Calculations on an In-for-Hf substitution in baddeleyite-type HfO2 with DD-RSH-CAM (remark: this method missed its lab check) yield a transition level above valence band (+3/+2) of 0.30 eV, a transition level below conduction band (+3/+2) of 6.48 eV, a transition level above valence band (+2/+1) of 0.94 eV, a transition level below conduction band (+2/+1) of 5.85 eV, a transition level above valence band (+1/-1) of 1.69 eV and a transition level below conduction band (+1/-1) of 5.09 eV.

With HSE06 hybrid DFT, we obtain for N on Se's site in free-standing monolayer GaSe (remark: such values missed their lab check) a transition level above valence band (0/-1) of 1.16 eV, a transition level below conduction band (0/-1) of 1.68 eV and a transition level relative to the vacuum level (0/-1) of -5.15 eV.

Calculations on a Zr-for-C substitution in zincblende SiC with DD-RSH-CAM (remark: less sure for a partly filled d or f shell) yield a transition level above valence band (+3/+2) of 0.62 eV and a transition level below conduction band (+3/+2) of 1.83 eV.

With HSE06 hybrid DFT, we obtain for a Ca-for-In substitution in ZB InP (remark: may be too deep; not checked against measurements) a transition level above valence band (0/-1) of 0.12 eV and a transition level below conduction band (0/-1) of 1.29 eV.